At the LDA level, Ga2CS (space group #122) (-1.2% equibiaxial strain in (100)) shows a computed Eg (direct) of 1.558 eV.

According to HSE12s, SrIn2Se4 (strontium indium selenide) (space group #97) has a computed Eg (direct) of 2.740 eV.

At the HSE03 level, CsLaIn2I6 (cesium lanthanum indium iodide) (space group #146) (-0.8% equibiaxial strain in (0001)) shows a computed Eg (direct) of 2.821 eV.

At the LDA level, Au2HgSiS3Te (space group Cm) (+0.75% biaxial strain in the (001) plane) (remark: doubtful: the gap is so narrow that the bands may be crossed or inverted) shows a computed Eg (direct) of 0.209 eV.

At the r²SCAN+rVV10 level, SrClI (space group #62) shows a computed Eg (direct) of 4.221 eV.

At the AM05 level, Mg3HgO4 (magnesium mercury oxide) (space group #187) shows a computed Eg (direct) of 0.363 eV.

According to HSE06+D3(BJ), In3Ga5Se5S3 (space group #156) (+0.75% equibiaxial strain in (0001)) has a computed Eg (direct) of 1.464 eV, a strain energy of 0.989 meV/atom and a mean biaxial stress (tension positive) of 0.861 GPa.

At the HSE06 level, In3AlP3As (space group #8) shows a computed Eg (direct) of 1.535 eV.